DFT results

With SevenNet-l3i5 (machine-learned potential), we obtain for the NbHfCN (11-20) surface (P3m1, #156) (7.7 Å thick layer) a surface energy γ of 2.45 J/m².
With PBE, we obtain for the (001) surface of ZnWO4 (P2/c) (10.0 Å film) a surface energy γ of 0.76 J/m².
With PBE, we obtain for the MoWTa2Si8 (010) surface (Cmm2, #35) (8.0 Å thick layer) a surface energy γ of 2.08 J/m².
With SevenNet-l3i5 (machine-learned potential), we obtain for the ZrSiN2F2 (010) surface (Fdd2, #43) (7.4 Å thick layer) a surface energy γ of 0.91 J/m².
With RPBE, we obtain for the NbVO4 (100) surface (P-42_1m, #113) (9.4 Å thick layer) (remark: doubtful: it includes the strain energy of another functional's geometry) a surface energy γ of 0.66 J/m².
Calculations on the SnInAg (11-20) surface (P3m1, #156) (6.7 Å thick layer) with PET-OMat-S (machine-learned potential) yield a surface energy γ of 0.32 J/m².
With PBEsol, we obtain for the Ge2SiC (11-20) surface (P3m1, #156) (7.1 Å thick layer) a surface energy γ of 0.61 J/m².
With r2SCAN+rVV10, we obtain for the AlGaSb2 (11-20) surface (P3m1, #156) (6.6 Å thick layer) (remark: doubtful: it includes the strain energy of another functional's geometry) a surface energy γ of 0.67 J/m².